[Fe(C2H6NO)(H2O)4]²⁺(aq), octahedral, sextet, ligand bound by 1 alcohol O and 1 amine N; ligand, in any protonation state: ethanolamine; ωB97M-V/SMD//B3LYP-D4 with no outer waters; Wiberg bond order from Fe to the ligand's alcohol O 0.72; WBI of the Fe–N bond to the ligand's amino group 0.28; lowest Fe–O(H2O) WBI 0.17; largest Fe–water Wiberg bond order 0.21
aqueous-phase [Fe(C4H4O5)(H2O)4]+, octahedral, sextet, ligand bound by 1 alcohol O and 1 carboxyl O, protonated at carboxyl O; ligand, in any protonation state: L-malate; ωB97M-V/SMD//B3LYP-D4 with no outer waters; Wiberg bond order from Fe to the ligand's alcohol O 0.66; Wiberg bond index (WBI) for Fe–O(carboxyl) 0.32; lowest Fe–O(H2O) WBI 0.17; largest Fe–water Wiberg bond order 0.22